DFT results

| compound | symmetry | case | theory | work function [eV] |
|---|---|---|---|---|
| cubic Co2MoAl | Fm-3m | (331) facet | r2SCAN meta-GGA | 4.5 |